DFT results

* single F-for-O substitution in a low-density model of amorphous InGaZnO₄ at 4.75 g/cm³, parent site O, CN = 3: Zn (2.06 Å), In (2.07 Å), In (2.09 Å): HISS (remark: a learned potential made the glass; not checked against measurements; one site in one model) (+/-) level's depth below the conduction band minimum 0.29 eV